Compound, Space group, System, Method, Remark, Result
monoclinic HfO2, P21/c, "Y on Hf's site next to a vacancy of O, on the O site with 3 Hf neighbours at a mean 2.08 Å, net spin 0 μB at charge -1 and 1 μB at charge -2", r2SCAN meta-GGA, the pair isn't bound at some charges; one charge would lose its carrier to a band; such energies were too low in their lab check, vertical electron photoionization energy of the defect in charge state -2 0.60 eV
amorphous Ga-Zn oxide (Ga:Zn = 1:2), -, "Zn atom (bonded to 4 O; 3.50 Å from the defect) at interstitial H (charge -1; as H on metal; nearest metals Zn at 1.7 Å, Zn at 1.7 Å, Zn at 2.6 Å, Ga at 2.7 Å and Zn at 2.7 Å)", HSE06 on r2SCAN geometries, such values missed their lab check; a learned potential made the glass; usually not the lowest form at this charge, ⁶⁷Zn quadrupole coupling constant (C_Q) -39.1 MHz
reaction Ru(tmm)(CO)3* → Ru(CH2C(CH)CH2)(CO)3* + H* on Al-terminated RuAl(100) precovered with 3.1 CH3CH(CH2)CH3 per nm², -, "1.61 nm² cell, tmm: trimethylenemethane", rev-vdW-DF2, this method missed its lab check on clean surfaces' barriers, "energy barrier for the surface reaction from the adsorbed initial state 1.34 eV; TS energy vs. gas-phase reactant 0.35 eV; TS energy shift, covered minus clean surface, gas-referenced 0.59 eV"
4H-carborundum, -, "complex formed by vanadium substituting for Si and Sc substituting for Si, both on k sites of Si, spin moment 1 μB in charge state +1 and 0 μB in charge state 0, metastable in charge state 0", DD-r2SCAN, such values missed their lab check, "vertical transition energy for radiative electron capture, initial charge state +1 2.77 eV; vertical photoionization energy for hole emission from charge state +1 0.73 eV"
cubic yttrium sesquioxide, No. 206, "Hf_Y, 6-fold O-coordinated Y site, mean distance 2.28 Å, total magnetic moment 0 μB for q = +1 and 1 μB for q = 0, metastable configuration for q = +1", HSE06 hybrid DFT, "from an extrapolated curve; such barriers missed their lab check, and real ones can be far lower", classical barrier for electron capture at charge state +1 (configuration-coordinate diagram) 0.12 eV; electron capture barrier from Marcus theory (initial charge state +1) 0.13 eV
"Co(CO)4/CoAl(110) adsorption system (Al/Co-terminated, 3.3 C2H5/nm² preadsorbed)", -, lateral cell area: 0.91 nm², r2SCAN+rVV10//rev-vdW-DF2, the same calculation in rev-vdW-DF2 missed its lab check on clean surfaces; it may split as it lands; the slab's lower magnetic state isn't used, adsorption energy E_ads (negative = bound) -4.33 eV
pristine (0001) facet of Ru, -, "ordered monolayer of the carboxylic acid C8H8O2 (R-COOH → RCOO* + ½ H2, R = benzyl), coverage 3.17 molecules nm⁻², 1 per surface cell", BEEF-vdW on rev-vdW-DF2 geometries, not checked against measurements, reaction energy per molecule relative to the uncoated surface and gas-phase molecules (negative = favorable) -1.30 eV; work function of the bare surface 5.23 eV
amorphous indium gallium zinc oxide with an atomic ratio of In:Ga:Zn = 2:1:3, -, "O atom (neighbours Zn at 1.91 Å (which has 4 O), Zn at 1.93 Å (4 O), Zn at 1.96 Å (4 O); 3.11 Å from the defect) at an O vacancy (charge +2; the missing O was bonded to 2 In and 2 Zn; nearest metals Zn at 1.8 Å, In at 2.6 Å, Zn at 2.6 Å, In at 2.7 Å and In at 3.4 Å)", r2SCAN meta-GGA, such values missed their lab check; a learned potential made the glass; includes a lasting rearrangement of the glass, ¹⁷O C_Q 2.22 MHz; η (EFG) 0.41
a single W adatom on Cu(100) with Ga in a quarter of its top layer, -, -, r2SCAN+rVV10, functionals disagree on its spin; the added element's arrangement is assumed, shortest interatomic distance to Cu at the top of the lowest hopping barrier 2.40 Å; zTS − z_top(clean) for the lowest-barrier hop 1.84 Å; net atomic charge from Bader analysis at the saddle of the easiest hop 0.19 e; unsigned Hirshfeld spin moment of the adatom in the transition state for the easiest hop 3.78 μB
amorphous indium gallium zinc oxide with an atomic ratio of In:Ga:Zn = 2:1:1, -, metal atom (of those within 4 Å) whose 1s level changes most at interstitial H (charge +1), HSE06 on r2SCAN geometries, "such values missed their lab check, which had only other elements; a learned potential made the glass; some sites include a lasting rearrangement of the glass", "¹¹⁵In NMR quadrupolar coupling magnitude abs(C_Q), averaged over 19 In sites 258 MHz; min abs(C_Q) for ¹¹⁵In over 19 sites where that atom is In 122 MHz; magnitude of the ¹¹⁵In NQCC C_Q, highest of 19 In-occupied sites 385 MHz; variability (1 SD) in the magnitude of the ¹¹⁵In QCC (C_Q) across 19 In-occupied sites 81 MHz; absolute value of C_Q(¹¹⁵In), averaged over the 11 sites with 5-fold oxygen coordination 261 MHz"
"grain-boundary Zr in fcc Rh, S11 (113)[1-10] symmetric tilt boundary", -, solute coverage of one atom per 0.84 nm², DFT (PBEsol), only its sign in r2SCAN was checked against measurements, "Rice-Wang change in work of separation per solute atom, solute left in its as-cleaved position (negative if embrittling) -0.17 eV"
amorphous Ga2O3 (a-Ga2O3), -, "Ga atom (bonded to 4 O at 1.80 to 1.85 Å) (the lower in coupling of 2 such), defect-free, melt-quenched sample 6", LAK on r2SCAN geometries, such values missed their lab check; a learned potential made the glass, ⁷¹Ga QCC (C_Q) -12.2 MHz
α-Ga2O3 (R-3c) with Ti on 1.56% of the Ga sites (6.5×10²⁰ cm⁻³), -, "periodic array of neutral dopants, at the undoped r2SCAN lattice, site symmetry 1, no spin-orbit coupling", TASK on r2SCAN geometries, "not checked against measurements; another form is close in energy, and other methods may prefer it", total magnetization per dopant atom 1 μB; local magnetic moment of Ti 0.94 μB; spin moment on the atoms adjacent to Ti -0.09 μB
"AlN(0001), with three F for every four top Al atoms", -, "surface Al atom (bonded to 3 N, and to C of the adsorbate; 1.7 Å below the adsorbate-free surface's top heavy atom; Al-N 1.90 to 1.91 Å, Al-adsorbate C 2.08 Å) beside intact adsorbed GaMe3, coverage 1.00 per nm²", HSE06 ΔSCF on r2SCAN+rVV10 geometries, "its lab check passed, but had no case like this; the slab has an unscreened polarization field; the slab's own field lowers the top's lines by roughly 0.55 eV against the substrate's; at best metastable, as a reacted form is lower; a bond of the surface opens", Al 2p3/2 CLS relative to the substrate component -0.14 eV
Ni2Al3, No. 164, "free-standing wire, 0.46 nm across and running along [2-1-10],, 5-atom Al3Ni2 repeat unit", r2SCAN meta-GGA, -, DOS at EF 0.375 states/(eV atom)
Al(N(CH3)2)2(a) + ZrI4(a) → Al(N(CH3)2)2I(a) + ZrI3(a) on Al-terminated D023-ZrAl3 (110), -, -, harmonic transition-state theory on optB88-vdW//rev-vdW-DF2, the same calculation in rev-vdW-DF2 missed its lab check on barriers, "lg(kf/s⁻¹) at 200 °C, site-normalised, unit coverages 7.2; lg(kf/s⁻¹) at 300 °C, site-normalised, unit coverages 8.1; lg(kf/s⁻¹) at 400 °C, site-normalised, unit coverages 8.7; lg(k_rev/s⁻¹) at 300 °C, site-normalised, unit coverages 9.5"